Computed values

With r²SCAN ΔSCF on r²SCAN+rVV10 geometries, we obtain for a surface Ni atom (bonded to 4 Si, and to S of the adsorbate; 0.2 Å above the adsorbate-free surface's top heavy atom) beside intact adsorbed SO2 on bare NiSi (010) substrate (Pnma axes, b < a, c) (coverage 0.89 per nm²) (remark: its lab check passed, but had no case like this; the thin slab distorts; the surface is metastable, as it has a lower form; its calibration, in a metal, may not carry over) a binding energy of the Ni 2p3/2 photoemission line (zero at the Fermi level, calibrated using one measured line) of 853.17 eV.